Computed values

| Compound | Symmetry | Case | Theory | Remark | Result |
|---|---|---|---|---|---|
| orthorhombic YAgSe2 | No. 19 | vacant Y site | r2SCAN with HSE06 band edges | - | (+1/−2) level relative to the valence band maximum 0.14 eV; (+1/−2) level's depth below the conduction band minimum 1.92 eV |
| triclinic NdMoO4Br | No. 2 | antisite Nd on the Mo sublattice, Wyckoff 2i, x = 0.27, y = 0.59, z = 0.63, growth conditions giving the defect its lowest formation energy | r2SCAN with HSE06 band edges | further charges may be stable | charge-state -1 formation energy (E_F at the VB maximum) 8.07 eV; charge-state -2 formation energy (E_F at the VB maximum) 9.55 eV; charge-state -3 formation energy (E_F at the VB maximum) 10.96 eV |
| trigonal BaZnO2 | No. 152 | (10-10) face, top layer O, then Ba, from the bulk band edges | r2SCAN | - | electron affinity (EA) 1.62 eV |
| tetragonal YSi2 | - | single niobium impurity atom | r2SCAN | it replaces Si | solution energy referenced to the solute chemical potential at saturation 2.65 eV; volume difference relative to the pure host 9.6 Å³ per solute atom; maximum binding energy between the solute and a neighbouring vacancy 0.91 eV |
| anti-ThCr2Si2-type Gd2BiO2 | - | single chromium impurity atom | r2SCAN | it replaces Bi; with a chemical potential of -1.4 eV for the replaced atom | impurity solution energy relative to its pure element 1.10 eV |
| cubic AgSbF6 | No. 206 | Sr substitutional on Ag, under the most favorable growth conditions for the defect | r2SCAN with HSE06 band edges | - | charge-state +1 formation energy (E_F at the VB maximum) -2.41 eV; charge-state -1 formation energy (E_F at the VB maximum) 4.03 eV |
| tetragonal Ba8As5Se | No. 82 | (100) face, top layer half a plane of As, then 2 Ba | r2SCAN+rVV10 | - | electron work function 1.87 eV |
| orthorhombic ordered Mg0.5Zn0.5Se | No. 31 | F substitutional on Se, site at 0 0.1 0.62, multiplicity 2, Wyckoff letter a | r2SCAN+rVV10 with HSE06 band edges | - | number of unpaired electrons per defect of charge +1 0.00; number of unpaired electrons per defect of charge 0 1; number of unpaired electrons per defect of charge -1 0.00 |
| hexagonal SrZr6O2F22 | No. 186 | vacant F site, site at 0 0 0.31, multiplicity 2, Wyckoff letter a | r2SCAN with HSE06 band edges | The perfect crystal gains by a distortion that a defect or a carrier set off in another calculation, so it is probably unstable at 0 K, and these numbers are for the undistorted form; Its formation energy is below zero at every Fermi level, so either the crystal takes up this defect in bulk, or a competing phase that would limit it isn't listed | zero-phonon line (ZPL) for hole capture at q = 0 5.53 eV; reorganization energy for hole capture by the q = 0 defect 1.34 eV; average phonon energy ⟨ħω⟩ for hole trapping at a defect of charge 0 70 meV; lower bound on the Huang–Rhys factor S for hole capture in charge state 0 19.2; classical energy barrier for hole capture by multiphonon emission at charge 0 3.26 eV; E_em (radiative h⁺ capture, initial charge 0) 4.19 eV |
| KClO3 | Pnma | (011) surface, ending in O over O and Cl, from the bulk band edges | HSE06 | - | E_vac − E_VBM 7.63 eV |
| MgWO4 | P2/c | (22-1) surface, ending in 0.5 O (out of MgWO4) over MgWO3.5 (out of MgWO4) and MgWO4, from the bulk band edges | r2SCAN | - | E_vac − E_VBM 8.42 eV |
| Sr2Zr7O16 | R-3 | (0001) surface, ending in 3 O over 3 Zr, from the bulk band edges | HSE06 | - | electron affinity (EA) 1.82 eV |
| orthorhombic CeTeCl | No. 62 | (101) face, top layer CeTe, then Te | r2SCAN+rVV10 | - | displacement of surface cerium atoms away from the middle of the slab -0.35 Å; displacement of surface tellurium atoms away from the middle of the slab 0.24 Å |
| wurtz-stannite AgCd2GaSe4 | Pmn21 | (010) surface, ending in Cd2Se2 over GaSe, from the bulk band edges | r2SCAN+rVV10 | - | E_vac − E_VBM 5.97 eV |
| orthorhombic MgPtSe2 | No. 71 | - | r2SCAN+rVV10 | - | calculated E_gap with SO coupling 0.00 eV |
| cubic CaSc2O4 | No. 227 | Co substitutional on Sc | r2SCAN with HSE06 band edges | further charges may be stable | (+2/+1) level relative to the valence band maximum 0.78 eV; (+2/+1) level's depth below the conduction band minimum 4.79 eV; (+1/0) level relative to the valence band maximum 1.79 eV; (+1/0) level's depth below the conduction band minimum 3.78 eV; (0/−1) level relative to the valence band maximum 2.87 eV; (0/−1) level's depth below the conduction band minimum 2.71 eV |